Cs13Pd5C12 in R-3
functional: r²SCAN
remark: the magnetic order is undecided
largest local moment: 0.04 μ_B
spontaneous magnetization: 0.01 T

Sr3Gd(BO3)3 in R-3
functional: HSE
remark: the magnetic order is undecided
largest local moment: 6.89 μ_B
spontaneous magnetization: 0.00 T
magnetic energy difference ΔE = E<sub>other</sub> − E<sub>FM</sub> (lowest-energy other order): 0.0 meV per magnetic atom

MoHfO<sub>4</sub> in P2<sub>1</sub>/c
functional: r²SCAN
largest local moment: 0.98 μ_B
spontaneous magnetization: 0.00 T
magnetic energy difference ΔE = E<sub>other</sub> − E<sub>FM</sub> (lowest-energy other order): -86 meV per magnetic atom

Rh<sub>4</sub>CoFe<sub>3</sub> in P4/mmm
functional: r²SCAN
largest local moment: 3.46 μ_B
spontaneous magnetization: 1.79 T
unsigned degree of spin polarisation at E<sub>F</sub>: 69 %
magnetic energy difference ΔE = E<sub>other</sub> − E<sub>FM</sub> (lowest-energy other order): 98 meV per magnetic atom

La<sub>3</sub>Ca<sub>2</sub>Ge<sub>3</sub> in P6<sub>3</sub>/mcm
functional: GGA-PBEsol
remark: the magnetic order is undecided
largest local moment: 0.06 μ_B
spontaneous magnetization: 0.03 T
unsigned degree of spin polarisation at E<sub>F</sub>: 12 %

Sn<sub>4</sub>Ru<sub>8</sub>Ta<sub>4</sub>Sr<sub>2</sub>K in P4/mmm
functional: r2SCAN+rVV10
largest local moment: 0.08 μ_B
spontaneous magnetization: 0.02 T
unsigned degree of spin polarisation at E<sub>F</sub>: 51 %

W<sub>17</sub>Ti<sub>15</sub> in Fm-3m
functional: r²SCAN
largest local moment: 1.14 μ_B
spontaneous magnetization: 0.07 T
unsigned degree of spin polarisation at E<sub>F</sub>: 3 %
magnetic energy difference ΔE = E<sub>other</sub> − E<sub>FM</sub> (lowest-energy other order): 16 meV per magnetic atom

BiAlTi<sub>5</sub> in I4/mmm
functional: r²SCAN
largest local moment: 0.95 μ_B
spontaneous magnetization: 0.00 T
unsigned degree of spin polarisation at E<sub>F</sub>: 0.00 %

NbSc<sub>11</sub>Bi<sub>8</sub>Ca<sub>12</sub>S<sub>16</sub> in P-3m1
functional: r2SCAN+rVV10
remark: the magnetic order is undecided
largest local moment: 1.53 μ_B
spontaneous magnetization: 0.02 T
unsigned degree of spin polarisation at E<sub>F</sub>: 8 %

CaY7Mn7ThO24 in P1
functional: r2SCANh
largest local moment: 3.32 μ_B
spontaneous magnetization: 0.70 T

TaNiB2 in I41/amd
functional: r²SCAN
remark: the magnetic order is undecided
largest local moment: 0.45 μ_B
spontaneous magnetization: 0.00 T
unsigned degree of spin polarisation at E<sub>F</sub>: 0.00 %
magnetic energy difference ΔE = E<sub>other</sub> − E<sub>FM</sub> (lowest-energy other order): -1 meV per magnetic atom

VTi<sub>3</sub>NaO<sub>3</sub> in R3m
functional: r2SCAN+rVV10
largest local moment: 1.18 μ_B
spontaneous magnetization: 0.00 T
unsigned degree of spin polarisation at E<sub>F</sub>: 0.00 %

V<sub>2</sub>MnF<sub>12</sub> in R-3
functional: r2SCAN+U+rVV10
remark: the magnetic order is undecided
largest local moment: 4.17 μ_B
spontaneous magnetization: 0.32 T
magnetic energy difference ΔE = E<sub>other</sub> − E<sub>FM</sub> (lowest-energy other order): 0.0 meV per magnetic atom

Al<sub>2</sub>FeB<sub>2</sub> in P4/mbm
functional: r²SCAN
remark: the magnetic order is undecided
largest local moment: 0.73 μ_B
spontaneous magnetization: 0.00 T
unsigned degree of spin polarisation at E<sub>F</sub>: 0.00 %
magnetic energy difference ΔE = E<sub>other</sub> − E<sub>FM</sub> (lowest-energy other order): -4 meV per magnetic atom

TiRbTe<sub>2</sub> in R-3m
functional: r2SCAN+rVV10
remark: the magnetic order is undecided
largest local moment: 0.95 μ_B
spontaneous magnetization: 0.09 T
unsigned degree of spin polarisation at E<sub>F</sub>: 100 %
magnetic energy difference ΔE = E<sub>other</sub> − E<sub>FM</sub> (lowest-energy other order): 0.0 meV per magnetic atom

Sr2LaIn4B4N4 in P-6m2
functional: r²SCAN
remark: the magnetic order is undecided
largest local moment: 0.04 μ_B
spontaneous magnetization: 0.03 T
unsigned degree of spin polarisation at E<sub>F</sub>: 58 %

MoSn<sub>31</sub>Se<sub>32</sub> in Cm
functional: r2SCAN+rVV10
largest local moment: 2.49 μ_B
spontaneous magnetization: 0.00 T
magnetic energy difference ΔE = E<sub>other</sub> − E<sub>FM</sub> (lowest-energy other order): -2 meV per magnetic atom

LiZn5Ti12O30 in Cm
functional: r²SCAN
remark: the magnetic order is undecided
largest local moment: 0.11 μ_B
unsigned degree of spin polarisation at E<sub>F</sub>: 80 %

GdCa<sub>6</sub>NaF<sub>16</sub> in Cm
functional: r²SCAN
remark: the magnetic order is undecided
largest local moment: 6.70 μ_B

MnSiAs2O6 in P-1
functional: r2SCAN+U
largest local moment: 4.07 μ_B
spontaneous magnetization: 0.00 T
magnetic energy difference ΔE = E<sub>other</sub> − E<sub>FM</sub> (lowest-energy other order): -51 meV per magnetic atom

Ta<sub>37</sub>Se<sub>30</sub> in Pm
functional: r2SCAN+D4
remark: the magnetic order is undecided
largest local moment: 0.34 μ_B
spontaneous magnetization: 0.01 T
unsigned degree of spin polarisation at E<sub>F</sub>: 3 %
magnetic energy difference ΔE = E<sub>other</sub> − E<sub>FM</sub> (lowest-energy other order): -3 meV per magnetic atom

Fe<sub>12</sub>Sb<sub>2</sub>O<sub>21</sub> in P2/c
functional: r2SCAN+U
largest local moment: 3.89 μ_B
spontaneous magnetization: 0.00 T
magnetic energy difference ΔE = E<sub>other</sub> − E<sub>FM</sub> (lowest-energy other order): -238 meV per magnetic atom

Zr<sub>7</sub>Ba<sub>6</sub>CsO<sub>21</sub> in P6<sub>3</sub>/mmc
functional: r²SCAN
remark: the magnetic order is undecided
largest local moment: 0.30 μ_B
spontaneous magnetization: 0.02 T
unsigned degree of spin polarisation at E<sub>F</sub>: 87 %

MnRh3GaSi in P3m1
functional: r²SCAN
largest local moment: 3.90 μ_B
spontaneous magnetization: 0.72 T
unsigned degree of spin polarisation at E<sub>F</sub>: 42 %
magnetic energy difference ΔE = E<sub>other</sub> − E<sub>FM</sub> (lowest-energy other order): 23 meV per magnetic atom